Calculated properties

compound, system, method, remark, "Ir 4f7/2 BE (vs. E_F, one-point calibration to experiment) [eV]", iridium 4f7/2 core-electron binding energy shift (ΔCEBE) from the same level in the substrate [eV]
pristine iridium (111) substrate, "surface Ir atom (bonded to 9 Ir, and to Al of the adsorbate; level with the adsorbate-free surface's top heavy atom) beside intact adsorbed Al(NMe2)3, surface coverage 0.98 nm⁻²", RPBE ΔSCF on r²SCAN+rVV10 geometries, "its lab check passed, but had no case like this", 60.29, -0.52